Computed values

Q: What does LDA+U give for elpasolite Cs2KCrF6?
A: The shear modulus (Hill average) is 23.76 GPa, the Young's modulus (Hill average) is 61.71 GPa, the elastic constant C11 is 101.9 GPa, the elastic constant C12 is 25.74 GPa, the elastic constant C44 is 17.15 GPa and the largest spin moment on one atom is 2.530 μB.

Q: What does DFT (PBEsol) give for rhombohedral CoHfF6 (R-3, No. 148)?
A: The energy of formation is -2.98 eV per atom.

Q: What does EAM (force field) give for tetragonal Fe4Pd4Pt5 (I4/m, No. 87)?
A: The lowest optical phonon at the zone centre (negative if imaginary) is 58.43 cm⁻¹.

Q: What does DFT (PBEsol) give for orthorhombic Cs2PbSi (Cmcm, No. 63) (remark: without LO-TO splitting)?
A: The top optical phonon is 238 cm⁻¹.

Task: estimate the HSE06 hybrid DFT result for tetragonal MgCdPbHgSe4 (I-4, No. 82) (pressurized to 4.5 GPa).
Answer: lattice constant a 6.113 Å, lattice constant c 12.17 Å, density 6.282 g/cm³, mean distance to the nearest neighbour 2.581 Å, shortest distance from Se to its first shell of neighbours 2.512 Å and longest distance from Se to its first shell of neighbours 2.864 Å

Q: What does HSE06 hybrid DFT give for monoclinic Ca3RuO6 (C2/m, No. 12)?
A: The largest spin moment on one atom is 1.472 μB.

Task: estimate the HSE06 hybrid DFT result for rhombohedral InTlBr6 (R-3, No. 148).
Answer: calculated smallest direct gap 1.425 eV

Task: estimate the HSE06 hybrid DFT result for tetragonal Ca2Au4GaGe3 (P-4m2, No. 115).
Answer: calculated band gap 0.00 eV

Task: estimate the LAK result for triclinic C18H12AgS12 (P-1, No. 2).
Answer: density of states within about 0.4 eV of the Fermi level 0.132 states/eV per atom

Task: estimate the PET-OMat-S (machine-learned potential) result for tetragonal NiRuCu6 (P4/mmm, No. 123).
Answer: volume 12.0 Å³ per atom

Task: estimate the WC result for monoclinic TlKIn2O2 (Cm, No. 8).
Answer: density of states within about 0.2 eV of the Fermi level 0.127 states/eV per atom

Q: What does HSE06 hybrid DFT give for orthorhombic FeCoPtNi5 (Pmm2, No. 25) (remark: doubtful: it includes the strain energy of another functional's geometry)?
A: The energy of formation is -0.20 eV per atom.

Task: estimate the DFT (PBEsol) result for monoclinic Li2SnGeSe4 (Cm, No. 8).
Answer: density 4.635 g/cm³, mean distance to the nearest neighbour 2.468 Å, lattice constant a 8.022 Å, lattice constant b 9.627 Å, lattice constant c 6.189 Å and β of the conventional cell 128.6 °

Q: What does r2SCAN meta-GGA give for MnPd2Li (Fm-3m)?
A: The net moment is 1.16 μB per atom.

Q: What does SevenNet-0 (machine-learned potential) give for rhombohedral InAlS2 (R-3m, No. 166)?
A: The shear modulus (Hill average) is 21.68 GPa, the Young's modulus (Hill average) is 56.89 GPa, the elastic constant C11 is 93.40 GPa, the elastic constant C12 is 31.22 GPa, the elastic constant C13 is 26.29 GPa and the elastic constant C33 is 100.4 GPa.

Q: What does RS-DDH give for 4H-GeC (uniaxially strained by -4.5% along [0001])?
A: The calculated band gap is 2.58 eV.